formula; space group; case; theory; result
Nb3W2SiB2; Fmm2; dilute Cu impurity; r2SCAN; "ΔH_sol(Cu) 0.72 eV; ΔH_sol(Cu) at saturation 0.75 eV; change in crystal volume on incorporating a single copper impurity 0.1 Å3; heat of solution at saturation minus that from the element 0.03 eV"
Ta2MoN3; P-62m; dilute Cu solute; r2SCAN; "ΔH_sol(Cu) 0.28 eV; ΔH_sol(Cu) at saturation 0.28 eV; change in crystal volume on incorporating a single copper impurity -2.4 Å3; heat of solution at saturation minus that from the element 0.00 eV"
Ta3VN4; P-6m2; dilute Cu impurity; r2SCAN; "ΔH_sol(Cu) 2.33 eV; ΔH_sol(Cu) at saturation 2.33 eV; change in crystal volume on incorporating a single copper impurity -2.4 Å3"
pentatungsten trisilicide (W5Si3); P4/nmm; dilute Cu impurity; r2SCAN; "ΔH_sol(Cu) 0.92 eV; ΔH_sol(Cu) at saturation 0.92 eV; change in crystal volume on incorporating a single copper impurity -3.1 Å3"
hafnium mononitride (HfN); P6_3/mmc; dilute Cu impurity; r2SCAN; "ΔH_sol(Cu) 1.79 eV; ΔH_sol(Cu) at saturation 1.79 eV; change in crystal volume on incorporating a single copper impurity -0.7 Å3; heat of solution at saturation minus that from the element 0.00 eV"
ordered Zr2Ge0.5Si0.5; P4/mcc; dilute Cu impurity; r2SCAN; "ΔH_sol(Cu) -0.13 eV; ΔH_sol(Cu) at saturation 0.25 eV; change in crystal volume on incorporating a single copper impurity -2.2 Å3; heat of solution at saturation minus that from the element 0.38 eV"
Ti3VC4; Pm-3m; dilute Cu impurity; r2SCAN; "ΔH_sol(Cu) 2.53 eV; ΔH_sol(Cu) at saturation 2.53 eV; change in crystal volume on incorporating a single copper impurity 9.2 Å3; heat of solution at saturation minus that from the element 0.00 eV"
Ti2V4C5; P2/m; dilute Cu impurity; r2SCAN; "ΔH_sol(Cu) 2.13 eV; ΔH_sol(Cu) at saturation 2.13 eV; change in crystal volume on incorporating a single copper impurity 9.7 Å3; heat of solution at saturation minus that from the element 0.00 eV"
Ti5NbN4; Pmmm; dilute Cu solute; r2SCAN; "ΔH_sol(Cu) 2.54 eV; ΔH_sol(Cu) at saturation 2.57 eV; change in crystal volume on incorporating a single copper impurity -0.8 Å3; heat of solution at saturation minus that from the element 0.03 eV"
Ti16C5N3; Cm; dilute Cu impurity; r2SCAN; "ΔH_sol(Cu) 1.99 eV; ΔH_sol(Cu) at saturation 2.34 eV; change in crystal volume on incorporating a single copper impurity 10.4 Å3; heat of solution at saturation minus that from the element 0.35 eV"
V2MnB2; P4/mbm; dilute Cu impurity; r2SCAN; "ΔH_sol(Cu) 0.90 eV; ΔH_sol(Cu) at saturation 1.25 eV; change in crystal volume on incorporating a single copper impurity 1.3 Å3; heat of solution at saturation minus that from the element 0.36 eV"
Hf2W3C5; P63/mmc; dilute Cu solute; r2SCAN; "ΔH_sol(Cu) 3.84 eV; ΔH_sol(Cu) at saturation 3.84 eV; change in crystal volume on incorporating a single copper impurity -3.1 Å3; heat of solution at saturation minus that from the element 0.00 eV"
Co14Ni; P4_2/mnm; dilute Cu impurity; r2SCAN; "ΔH_sol(Cu) 0.41 eV; ΔH_sol(Cu) at saturation 0.41 eV; change in crystal volume on incorporating a single copper impurity 1.0 Å3; heat of solution at saturation minus that from the element 0.00 eV"